First-principles data

monoclinic HfO₂, interstitial Cu complexed with a Mg-for-Hf substitution (Cuᵢ–Mg_Hf), charge 0, spin 1/2, about C1 symmetry, nucleus: O with 1 Cu at 1.90 Å, 2 Hf at 2.08 to 2.16 Å and 1 Mg at 2.27 Å, 1.9 Å from the atom with the most spin by r2SCAN on HSE06 geometries → quadrupole coupling eQVzz/h of ¹⁷O -3.71 MHz, net spin on the atom (in its Voronoi cell) 0.107 electrons
corundum (Al₂O₃), Zn-for-Al substitution complexed with a C-for-Al substitution (ZnAl–CAl), charge +3, spin 3/2, about C3 symmetry, nucleus: O with 4 Al at 1.83 to 2.04 Å, 2.72 Å from the atom with the most spin, mean of 3 alike by r2SCAN on HSE06 geometries (remark: a state with opposed spins is lower; the ground state is unsure) → quadrupole coupling eQVzz/h of ¹⁷O 1.45 MHz, net spin on the atom (in its Voronoi cell) 0.038 electrons
beta-Ga₂O₃ [C2/m], Mg-for-Ga substitution complexed with a F-for-O substitution (MgGa–FO), charge +1, spin 1/2, on the O site with 3 Ga at a mean 1.91 Å and the Ga site with 6 O at a mean 2.00 Å, about C1 symmetry, nucleus: O with 3 Ga at 1.85 to 1.93 Å, 2.77 Å from the atom with the most spin by r2SCAN on HSE06 geometries → quadrupole coupling eQVzz/h of ¹⁷O 6.20 MHz, net spin on the atom (in its Voronoi cell) 0.045 electrons
α-quartz SiO₂ [P3₂21], Hf-for-Si substitution complexed with a B-for-Si substitution (HfSi–BSi), charge 0, spin 1/2, about C1 symmetry, nucleus: O with 1 B at 1.48 Å and 1 Hf at 2.03 Å, with the most spin by r2SCAN on HSE06 geometries → quadrupole coupling eQVzz/h of ¹⁷O -8.73 MHz, net spin on the atom (in its Voronoi cell) 0.549 electrons
MgO, F-for-O substitution complexed with a B-for-Mg substitution (FO–BMg), charge -1, spin 1/2, about Cs symmetry, nucleus: O with 1 B at 1.41 Å and 5 Mg at 2.01 to 2.42 Å, 1.41 Å from the atom with the most spin by r2SCAN on HSE06 geometries → quadrupole coupling eQVzz/h of ¹⁷O 3.20 MHz, net spin on the atom (in its Voronoi cell) 0.086 electrons
HfZrO4 [Pc], Y on Zr's site next to interstitial H, polar orthorhombic phase, Hf and Zr in alternate (001) planes, charge +1, spin 1/2, about C1 symmetry, nucleus: O with 2 Hf at 2.08 to 2.13 Å, 1 Zr at 2.21 Å and 1 Y at 3.02 Å, 2.72 Å from the atom with the most spin by r2SCAN on HSE06 geometries (remark: a lower, rearranged state exists) → quadrupole coupling eQVzz/h of ¹⁷O 0.73 MHz, net spin on the atom (in its Voronoi cell) 0.064 electrons
rutile (TiO₂), Co-for-Ti substitution (CoTi), charge +1, spin 1, about C1 symmetry, nucleus: O with 3 Ti at 1.87 to 2.01 Å, 2.79 Å from the atom with the most spin by r2SCAN on HSE06 geometries (remark: this charge is never the stable one) → quadrupole coupling eQVzz/h of ¹⁷O -1.58 MHz, net spin on the atom (in its Voronoi cell) 0.019 electrons
HfSiO4 [I41/amd], Si on Hf's site next to interstitial H, charge +2, spin 1/2, about C1 symmetry, nucleus: O with 1 Si at 1.61 Å and 2 Hf at 2.11 to 2.26 Å, 2.61 Å from the atom with the most spin by r2SCAN on HSE06 geometries → quadrupole coupling eQVzz/h of ¹⁷O -1.87 MHz, net spin on the atom (in its Voronoi cell) 0.059 electrons
baddeleyite (ZrO₂), interstitial H complexed with a Sc-for-Zr substitution (Hᵢ–Sc_Zr), charge -1, spin 1/2, about C1 symmetry, nucleus: O with 4 Zr at 2.16 to 2.28 Å, 3.98 Å from the atom with the most spin by r2SCAN on HSE06 geometries (remark: this charge is never the stable one; the sign means little, as η is near 1) → quadrupole coupling eQVzz/h of ¹⁷O -0.49 MHz
alpha-quartz GeO₂, Y-for-Ge substitution complexed with a F-for-O substitution (YGe–FO), charge -1, spin 1/2, about C1 symmetry, nucleus: O with 2 Ge at 1.73 to 1.78 Å, 1.78 Å from the atom with the most spin by r2SCAN on HSE06 geometries (remark: this charge is never the stable one) → quadrupole coupling eQVzz/h of ¹⁷O -7.36 MHz, net spin on the atom (in its Voronoi cell) 0.052 electrons
rutile SnO₂ [P4₂/mnm], Tc-for-Sn substitution (TcSn), charge 0, spin 3/2, about D2h symmetry, nucleus: O with 3 Sn at 2.06 Å, 4.26 Å from the atom with the most spin, mean of 8 alike by r2SCAN on HSE06 geometries → quadrupole coupling eQVzz/h of ¹⁷O 6.40 MHz, net spin on the atom (in its Voronoi cell) 0.002 electrons